HSE06 without spin-orbit coupling, at 300 K predicts that InGaS3 in P61 (carriers: holes) has a non-SOC HSE06 hole DOS mass of 6.91 m0.